Simulation summary

wurtzite InP, Mo(In), substitution level 1/18 / GGA-PBEsol / total spin magnetic moment of the cell: 1 Bohr magnetons / largest atomic spin magnetic moment: 0.541 Bohr magnetons
wurtzite MgTe, Mo(Mg), substitution level 1/24 / GGA-PBEsol / total spin magnetic moment of the cell: 4 Bohr magnetons / largest atomic spin magnetic moment: 2.760 Bohr magnetons
Ti2NiO5 (Cmcm, #63), N(O) (next to 1 Ni and 3 Ti), substitution level 1/30 / r²SCAN+rVV10 / total spin magnetic moment of the cell: 11 Bohr magnetons / largest atomic spin magnetic moment: 1.651 Bohr magnetons
VBa2N3 (Cmcm, #63), C(N) (6-fold site), substitution level 1/18 / r²SCAN / total spin magnetic moment of the cell: 1 Bohr magnetons / largest atomic spin magnetic moment: 0.368 Bohr magnetons
InSc2YN4 (P2/m, #10), Va(N)^{×} (next to 2 In, 3 Sc and 1 Y), 32 atoms per supercell / GGA-PBEsol (remark: doubtful) / total spin magnetic moment of the cell: 0.012 Bohr magnetons / largest atomic spin magnetic moment: 0.001 Bohr magnetons
NbLiO2 (P63/mmc, #194), Sn(Nb), substitution level 1/8 / SCAN+rVV10 (remark: doubtful: the moment doesn't fit the electron count, so bands are partly filled on this k-mesh) / total spin magnetic moment of the cell: 0.874 Bohr magnetons / largest atomic spin magnetic moment: 0.087 Bohr magnetons
RhRb2F6 (P-3m1, #164), Va(Rb)^{×}, 27 atoms per supercell / r²SCAN+rVV10 / total spin magnetic moment of the cell: 4 Bohr magnetons / largest atomic spin magnetic moment: 0.800 Bohr magnetons
Ag3CsF6 (P1, #1), Hg(Ag) (site 1 of 3), substitution level 1/9 / GGA-PBEsol (remark: doubtful) / total spin magnetic moment of the cell: 0.467 Bohr magnetons / largest atomic spin magnetic moment: 0.114 Bohr magnetons
wurtzite GaP (P63mc, #186), Ta(Ga), substitution level 1/18 / WC / total spin magnetic moment of the cell: 2 Bohr magnetons / largest atomic spin magnetic moment: 0.957 Bohr magnetons
In5Ga2P7 (R3m), Sn substituting for Ga (site 1 of 2), 1 in 6 / HSE06 (remark: doubtful: a missing or small moment may come from starting with too little spin, or none) / total spin magnetic moment of the cell: 0.002 Bohr magnetons / largest atomic spin magnetic moment: 0.000 Bohr magnetons
spinel Ni2GeO4, Mn(Ge), substitution level 1/8 / r²SCAN+rVV10 / total spin magnetic moment of the cell: 35 Bohr magnetons
Nb2Ba2O7 (P21, #4), Sc(Ba) (12-fold site), substitution level 1/8 / r²SCAN+D3(BJ)-ATM (remark: doubtful) / total spin magnetic moment of the cell: 0.333 Bohr magnetons / largest atomic spin magnetic moment: 0.055 Bohr magnetons
Cs2CoS2F (P-3m1), neutral S vacancy, 24-atom cell / BEEF-vdW (remark: doubtful) / total spin magnetic moment of the cell: 2 Bohr magnetons / largest atomic spin magnetic moment: 0.610 Bohr magnetons
karrooite (Ti2MgO5) (Cmcm, #63), Ta(Ti), substitution level 1/12 / GGA-PBEsol (remark: doubtful) / total spin magnetic moment of the cell: 0.482 Bohr magnetons / largest atomic spin magnetic moment: 0.040 Bohr magnetons
double perovskite OsFeCa2O6 (P21/c, #14), Ca(Fe)^{×}, 40 atoms per supercell / r²SCAN+rVV10 (remark: doubtful: the moment doesn't fit the electron count, so bands are partly filled on this k-mesh) / total spin magnetic moment of the cell: 25.78 Bohr magnetons / largest atomic spin magnetic moment: 4.030 Bohr magnetons
alpha-Ta2SrO6, As(O) (site 2 of 4), substitution level 1/24 / optB88-vdW / total spin magnetic moment of the cell: 1 Bohr magnetons / largest atomic spin magnetic moment: 0.485 Bohr magnetons